Computed values

We ran DFT (r2SCAN) on GeSnSSe (space group Amm2) (at 6 GPa) (remark: doubtful) and found that its Ge-site bond distance averaged over the first neighbor shell is 2.323 angstrom.

When GeTe3O (space group Cm) is calculated with rev-vdW-DF2, the Ge-site bond distance averaged over the first neighbor shell is 2.754 angstrom.

We ran DFT-PBE on Ge3Se2O4 (space group C2) and found that its Ge-site bond distance averaged over the first neighbor shell is 1.781 angstrom.

When Ge4N4SO (space group Cm) is calculated with DFT-PBE, the Ge-site bond distance averaged over the first neighbor shell is 1.847 angstrom.

When magnesium metagermanate (space group Cm) is calculated with DFT-PBE, the Ge-site bond distance averaged over the first neighbor shell is 1.877 angstrom.

When ZrGe3O8 (space group Cm) is calculated with DFT-PBE (remark: doubtful: the result may have an error that comes from the set-up or the analysis), the Ge-site bond distance averaged over the first neighbor shell is 1.918 angstrom.

We ran DFT-PBE on zinc germanium nitride (space group P3m1) (fixed ZnSiN2 cell) (remark: doubtful) and found that its Ge-site bond distance averaged over the first neighbor shell is 1.755 angstrom.

When zinc metagermanate (space group Cm) is calculated with DFT-PBE, the Ge-site bond distance averaged over the first neighbor shell is 1.911 angstrom.